Computed values

compound; system; theory; remark; result
clean (0001) surface of ruthenium; "reaction Ru(acac)2(CO)2 → Ru(acac)2(CO)* + CO* (Ru(acac)2(CO)2 = bis(acetylacetonato)dicarbonylruthenium) at a full inhibitor layer of butanethiol (bound by BuSH → C4H9S* + ½ H2; 5.7 per nm²), less one molecule per cell,, in-plane cell area 1.57 nm²"; optB88-vdW//r²SCAN+rVV10; "not checked against measurements; a product has no bond to the surface, and might desorb; other bonds change too; the inhibitors move aside, over an unknown barrier"; reaction energy (from the separated reactants to the adsorbed products) 1.62 eV
amorphous TiO2 with 4.1 OH per nm², carrying the product of O-H* + Ru(chd)(CO)3 → O-Ru(CO)3(chd·H)*; reaction Ru(CO)3(chd·H)* + H2 → Ru(CO)2(chd·H)(H2)* + CO, in-plane cell area 1.46 nm²; ωB97M-V//r²SCAN+rVV10; "not checked against measurements; one patch of a glass that a learned potential made"; "reaction energy (from the separated reactants to the adsorbed products) 0.56 eV; reaction energy (from the separated reactants to the separated products) 0.73 eV; desorption energy of the gaseous product 0.17 eV"
amorphous SiO2 with 4.1 × 10¹⁴ F atoms/cm²; reaction MoOCl4 → MoOCl3* + Cl* (opening one of the surface's Si-O bonds), in-plane cell area 1.45 nm²; optB88-vdW//r²SCAN+rVV10; "not checked against measurements; one patch of a glass that a learned potential made; the slab has a lower form"; reaction energy (from the separated reactants to the adsorbed products) -0.56 eV
clean (100) surface of TiN; "reaction [C6H9]* + RuO4 → [C6H9]O2RuO2* at a full inhibitor layer of 1-hexyne (bound by BuCCH → C6H9* + ½ H2; 5.6 per nm²), less one molecule per cell,, in-plane cell area 1.78 nm²"; rev-vdW-DF2//r²SCAN+rVV10; "not checked against measurements; its electronic state is in doubt; other bonds change too"; reaction energy (from the separated reactants to the adsorbed products) -4.03 eV
a-HfO2 (6.7 OH/nm²); "reaction Hf(NO3)4 → Hf(NO3)3* + NO3* at a full inhibitor layer of (dimethylamino)trimethylsilane (bound by SiMe3(NMe2) + H* → SiC3H9* + C2H7N; 2.5 per nm²), in-plane cell area 1.19 nm²"; r²SCAN+rVV10; "not checked against measurements; one patch of a glass that a learned potential made"; reaction energy (from the separated reactants to the adsorbed products) -1.08 eV
bare Co(0001); "reaction CoCp2 → C10H9Co* + H* (by C-H scission; CoCp2 = bis(cyclopentadienyl)cobalt) at a full inhibitor layer of butanethiol (bound by BuSH → C4H9S* + ½ H2; 6.1 per nm²), less one molecule per cell,, 1.47 nm² cell"; rev-vdW-DF2//r²SCAN+rVV10; not checked against measurements; reaction energy (from the separated reactants to the adsorbed products) 0.45 eV
amorphous MoO3 with 4.1 OH per nm² (a model of molybdenum's native oxide), carrying the product of Ru(chd)(CO)3 → Ru(chd)(CO)2* + CO; reaction Ru(chd)(CO)2* + H2 → RuH(CO)2(chd·H)*, in-plane cell area 1.46 nm²; rev-vdW-DF2//r²SCAN+rVV10; "not checked against measurements; one patch of a glass that a learned potential made; the precursor's own reaction is doubtful"; reaction energy (from the separated reactants to the adsorbed products) -0.31 eV
2×1 reconstruction of Si(100) with one NH2 and one H coadsorbed on each dimer and NH2 at the same end of every dimer in a row; reaction Si-H* + MoOCl4 → Si-(MoOCl4·H)*, in-plane cell area 1.18 nm²; r²SCAN+rVV10; not checked against measurements; reaction energy (from the separated reactants to the adsorbed products) -0.87 eV
clean (110) surface of tungsten; "reaction PC8H19O3* → C8H18 + PHO3* at a full inhibitor layer of octylphosphonic acid (bound by OctPO3H2 → PC8H18O3* + ½ H2; 5.4 per nm²), in-plane cell area 1.48 nm²"; optB88-vdW//r²SCAN+rVV10; "r2SCAN+rVV10 missed its lab check on layers' densities and losses; other bonds change too; the products may lie far above their lowest places"; reaction energy (to the adsorbed products) -0.50 eV
amorphous Si3N4 with 4.3 × 10¹⁴ F/cm² and 4.3 × 10¹⁴ NH/cm²; reaction N-H* + Hf(OtBu)4 → N-Hf(OtBu)3* + tBuOH (Hf(OtBu)4 = tetrakis(tert-butoxo)hafnium), in-plane cell area 1.16 nm²; optB88-vdW//r²SCAN+rVV10; "not checked against measurements; its edge-sharing tetrahedra may be unusually reactive; one patch of a glass that a learned potential made; the slab has a lower form"; "reaction energy (from the separated reactants to the adsorbed products) -1.59 eV; reaction energy (from the separated reactants to the separated products) -0.65 eV; desorption energy of the gaseous product 0.94 eV"
Si0.5Ge0.5(100)-(2×1), with one H on each dimer atom; reaction Ge-H* + MoF6 → Ge-MoF5* + HF, 1.22 nm² cell; optB88-vdW//r²SCAN+rVV10; "not checked against measurements; one random arrangement of the alloy"; "reaction energy (from the separated reactants to the adsorbed products) 0.01 eV; reaction energy (from the separated reactants to the separated products) 0.16 eV; desorption energy of the gaseous product 0.14 eV"
native cobalt oxide, modelled as wurtzite CoO(0001) with 5.7 bridging OH/nm²; "reaction O-H* + HfCl4 → O-HfCl3* + HCl at a full inhibitor layer of (dimethylamino)trimethylsilane (bound by SiMe3(NMe2) + H* → SiC3H9* + C2H7N; 2.8 per nm²), less one molecule per cell,, in-plane cell area 1.40 nm²"; rev-vdW-DF2//r²SCAN+rVV10; "not checked against measurements; this method nearly closes the oxide's gap"; reaction energy (from the separated reactants to the separated products) -1.58 eV
non-crystalline RuO2 skin on Ru(0001) carrying 3.8 OH groups per nm² (native oxide of ruthenium, modelled); reaction Hf(MeCp)2Me2 → Hf(MeCp)2Me* + Me* (Hf(MeCp)2Me2 = dimethylbis(methylcyclopentadienyl)hafnium), in-plane cell area 1.57 nm²; RPBE//r²SCAN+rVV10; "not checked against measurements; its electronic state is in doubt; one patch of a glass that a learned potential made"; reaction energy (from the separated reactants to the adsorbed products) -0.25 eV
bare WC(0001), W-terminated; "reaction [C6H5N]H* + HfCl4 → [C6H5N]HfCl3* + HCl at a full inhibitor layer of aniline (bound by aniline → C6H6N* + ½ H2; 3.4 per nm²), in-plane cell area 0.88 nm²"; rev-vdW-DF2//r²SCAN+rVV10; "not checked against measurements; the layer has a lower form"; reaction energy (from the separated reactants to the separated products) 0.71 eV
a-Al2O3 (7.2 OH/nm²); "reaction [C6H5FN]* + MoCl5 → Cl* + [C6H5FN]MoCl4 at a full inhibitor layer of FC6H4NH2 (bound by FC6H4NH2 + OH* → C6H5NF* + H2O; 3.6 per nm²), in-plane cell area 1.11 nm²"; rev-vdW-DF2//r²SCAN+rVV10; "not checked against measurements; one patch of a glass that a learned potential made; the slab has a lower form"; reaction energy (from the separated reactants to the separated products) -0.14 eV
ZnO(0001) (wurtzite, hydroxylated, bridging OH 5.6/nm²); "reaction O-[C3H9Si]* + MoO2Cl2 → O-MoOCl2(O[C3H9Si])* at a full inhibitor layer of (dimethylamino)trimethylsilane (bound by SiMe3(NMe2) + H* → SiC3H9* + C2H7N; 2.8 per nm²), in-plane cell area 1.44 nm²"; optB88-vdW//r²SCAN+rVV10; "not checked against measurements; other bonds change too; the polar slab has an unscreened field"; reaction energy (from the separated reactants to the adsorbed products) -1.26 eV
(110)-oriented Mo with a (2×1) superstructure of O in threefold hollows (one O per two surface Mo atoms); "reaction Ru(tmm)(CO)3 → Ru(tmm)(CO)2* + CO* (Ru(tmm)(CO)3 = tricarbonyl(trimethylenemethane)ruthenium) at a full inhibitor layer of butanethiol (bound by BuSH → C4H9S* + ½ H2; 5.0 per nm²), in-plane cell area 1.82 nm²"; optB88-vdW//r²SCAN+rVV10; not checked against measurements; reaction energy (from the separated reactants to the adsorbed products) 0.89 eV
Cu2O(100) with a bridging-OH density of 5.6 nm⁻² (copper native-oxide model), holding the O-MoF5* left when MoF6 reacts with O-H* and releases HF; reaction MoF5* + H2 → MoHF4* + HF, in-plane cell area 1.43 nm²; HSE06-D3(BJ)//r²SCAN+rVV10; "not checked against measurements; its electronic state is in doubt; other bonds change too; the precursor's own reaction is doubtful"; "reaction energy (from the separated reactants to the separated products) 1.37 eV; desorption energy of the gaseous product 0.48 eV"
4H-SiC(0001), with one OH on each top Si atom; reaction O-H* + Hf(NEtMe)4 → O-Hf(NEtMe)3* + HNEtMe (Hf(NEtMe)4 = tetrakis(ethylmethylamido)hafnium), 1.80 nm² cell; ωB97M-V//r²SCAN+rVV10; "not checked against measurements; on the hexagonally stacked one of this polytype's two terraces; the gaseous product is hardly bound there"; reaction energy (from the separated reactants to the adsorbed products) -1.59 eV